{"formula": "Bi1 Rb2 Sb1 Te4", "sg": "R-3m", "xc": "r2SCAN+rVV10", "net magnetic moment [μB per atom]": 0.00}
{"formula": "ordered LiTa0.5Nb0.5O2", "sg": "P-6m2", "xc": "r2SCAN", "net magnetic moment [μB per atom]": 0.00}
{"formula": "As1 In1 Te2 Zn2", "sg": "Pmn2_1", "xc": "r2SCAN+rVV10", "net magnetic moment [μB per atom]": 0.00}
{"formula": "Ca1 Ge1 Mn1 O4", "sg": "P2_1/c", "xc": "r2SCAN+U", "net magnetic moment [μB per atom]": 0.00}
{"formula": "Ca1 O6 Pt3", "sg": "Cmmm", "xc": "r2SCAN", "net magnetic moment [μB per atom]": 0.00}
{"formula": "Ga1 Ni3 Sb1", "sg": "P-6m2", "xc": "r2SCAN+rVV10", "net magnetic moment [μB per atom]": 0.00}
{"formula": "Li2SiN2", "sg": "I-42d", "xc": "r2SCAN", "net magnetic moment [μB per atom]": 0.00}
{"formula": "In1 O2 Sc1 Tl1", "sg": "R-3m", "xc": "r2SCAN", "net magnetic moment [μB per atom]": 0.00}
{"formula": "Na2 P8 Rb1 Ta1", "sg": "P4/nnc", "xc": "r2SCAN+rVV10", "net magnetic moment [μB per atom]": 0.00}
{"formula": "Mg31 S8 Sn1 Te24", "sg": "Cmm2", "xc": "HSEsol", "net magnetic moment [μB per atom]": 0.00}
{"formula": "Al3 Cu1 La4 O12", "sg": "R-3", "xc": "r2SCAN", "net magnetic moment [μB per atom]": 0.00}
{"formula": "Ag12 O16 P2 Rh1 W1", "sg": "F23", "xc": "r2SCAN", "net magnetic moment [μB per atom]": 0.16}
{"formula": "As1 In2 Li1 Se2", "sg": "I-4m2", "xc": "r2SCAN+rVV10", "net magnetic moment [μB per atom]": 0.00}
{"formula": "N1 Ta1 W1", "sg": "P4/nmm", "xc": "r2SCAN+rVV10", "net magnetic moment [μB per atom]": 0.00}
{"formula": "NaNbO3", "sg": "P-1", "xc": "PBEsol", "net magnetic moment [μB per atom]": 0.00}
{"formula": "RhIrB2", "sg": "Pmma", "xc": "r2SCAN", "net magnetic moment [μB per atom]": 0.00}
{"formula": "alpha-LiFeO2-type lithium indate", "xc": "r2SCAN+rVV10", "net magnetic moment [μB per atom]": 0.00}
{"formula": "Cd1 Nb3", "sg": "C2/m", "xc": "r2SCAN", "net magnetic moment [μB per atom]": 0.00}
{"formula": "La2 O7 Sr1 W1", "sg": "Cmcm", "xc": "HSE06", "net magnetic moment [μB per atom]": 0.00}
{"formula": "Co1 Mn4 Pb2", "sg": "I4/mcm", "xc": "r2SCAN", "net magnetic moment [μB per atom]": 2.43}
{"formula": "As2 K2 O8 Sn1", "sg": "P-3", "xc": "r2SCAN", "net magnetic moment [μB per atom]": 0.00}
{"formula": "K1 Li1 O1", "sg": "Pnma", "xc": "HSE06", "net magnetic moment [μB per atom]": 0.00}
{"formula": "B4 Ga1 W4", "sg": "Immm", "xc": "PBEsol", "net magnetic moment [μB per atom]": 0.00}
{"formula": "Ag6 Cl8 V1", "sg": "Fm-3m", "xc": "r2SCAN+rVV10", "remark": "the magnetic order is undecided", "net magnetic moment [μB per atom]": 0.00}
{"formula": "F6 Li2 Te1", "sg": "P-31m", "xc": "r2SCAN", "net magnetic moment [μB per atom]": 0.00}
{"formula": "In1 K1 Te2", "sg": "R3m", "xc": "r2SCAN+rVV10", "net magnetic moment [μB per atom]": 0.00}
{"formula": "Ga1 Hf4 N2 Sn2", "sg": "P-6m2", "xc": "r2SCAN", "net magnetic moment [μB per atom]": 0.00}
{"formula": "Lu2 O6 W1", "sg": "P4_2/mnm", "xc": "r2SCANh", "net magnetic moment [μB per atom]": 0.00}
{"formula": "In1 P1 S2 Se2", "sg": "P2_1", "xc": "HSE06+D3", "net magnetic moment [μB per atom]": 0.00}
{"formula": "Pt3 Rh6 Se16", "sg": "P2/m", "xc": "r2SCAN+rVV10", "net magnetic moment [μB per atom]": 0.00}
{"formula": "Ir2TlAs2", "sg": "I4/mmm", "xc": "r2SCAN", "net magnetic moment [μB per atom]": 0.00}
{"formula": "FeHf2N4", "sg": "Cmcm", "xc": "r2SCAN", "net magnetic moment [μB per atom]": 0.00}